First-principles data

| Compound | Space group | Case | Method | Remark | Result |
|---|---|---|---|---|---|
| rhombohedral lanthanum yttrium boride (LaY₂B₆) | R3̄m | +1% (0001) biaxial strain | HSE06 hybrid DFT | - | theoretical band gap 0.00 eV |
| orthorhombic calcium bismuth tantalum oxide (Ca₂BiTaO₆) | Amm2 | - | r2SCAN meta-GGA | - | mean electron mass 0.84 electron masses |
| InCoGaF6 | C2 | - | DFT (PBEsol) | - | energy of formation -2.07 eV per atom |
| tetragonal intermetallic V₂NbCo₃ | P4/mmm | - | HSE06 hybrid DFT | doubtful: it relaxed to a cell whose proportions differ from the given one's by over 8% | theoretical band gap 0.00 eV |